## rhombohedral TlLuSe2 (space group R-3m)
r²SCAN and r²SCAN+rVV10 results
static dielectric constant ε0: 21

## Cs2Cu3HfF12 (space group R-3m)
r²SCAN and HSE06 results
static dielectric constant ε0: 11

## triclinic CaBiO(PO4) (space group P-1)
r2SCAN meta-GGA results
static dielectric constant ε0: 12

## monoclinic IrP2 (space group P2_1/c)
r2SCAN meta-GGA results
static dielectric constant ε0: 20

## monoclinic YInS3 (space group P2_1/m)
r²SCAN and r²SCAN+rVV10 results
static dielectric constant ε0: 15

## tetragonal AgAlSe2 (space group P4_2/m)
r²SCAN and r²SCAN+rVV10 results
static dielectric constant ε0: 6

## monoclinic Y2GeTe4 (space group C2/m)
r²SCAN and r²SCAN+rVV10 results
static dielectric constant ε0: 46

## monoclinic MgZnSe2 (space group Cm)
r²SCAN and r²SCAN+rVV10 results
static dielectric constant ε0: 8

## trigonal NaSr3Gd(PO4)3F (space group P-3)
r²SCAN and HSE06 results
static dielectric constant ε0: 9

## monoclinic PSe (space group P2_1/c)
r²SCAN and r²SCAN+rVV10 results
static dielectric constant ε0: 7

## Na2MgCl4 (space group Pbam)
r2SCAN meta-GGA results
static dielectric constant ε0: 7

## carlfriesite (CaTe3O8)
r2SCAN meta-GGA results
static dielectric constant ε0: 20

## alluaudite-type NaMn3(HPO4)2(PO4)
r²SCAN+U and HSE06 results
static dielectric constant ε0: 9

## KNdPdO3 (space group C2/m)
r2SCAN meta-GGA results
static dielectric constant ε0: 13

## Ag3Mn(PO4)2 (space group P-1)
r²SCAN+U and HSE06 results
static dielectric constant ε0: 12

## Sr3Al2WO9 (space group P-3m1)
r2SCAN meta-GGA results
static dielectric constant ε0: 22

## α-B
r2SCAN meta-GGA results
static dielectric constant ε0: 9
experiment: B (phase not stated): static permittivity = 13 (at 0.5 MHz)

## RbV(HPO3)2 (space group Cmc21)
r²SCAN+U and HSE06 results
static dielectric constant ε0: 6

## monoclinic RbLiSO4 (space group P2_1/c)
r2SCAN meta-GGA results
static dielectric constant ε0: 6

## trigonal BaSrV4N8 (space group P-31m)
r2SCAN meta-GGA results
static dielectric constant ε0: 18

## tetragonal BaMgO2 (space group P4/nmm)
r2SCAN meta-GGA results
static dielectric constant ε0: 19

## triclinic MoO(SO4) (space group P-1)
r²SCAN+U and HSE06 results
static dielectric constant ε0: 10

## Sm(SeO3)Cl (space group Pnma)
r2SCAN meta-GGA results
static dielectric constant ε0: 9

## triclinic CaMnP2O7 (space group P-1)
r²SCAN+U and HSE06 results
static dielectric constant ε0: 9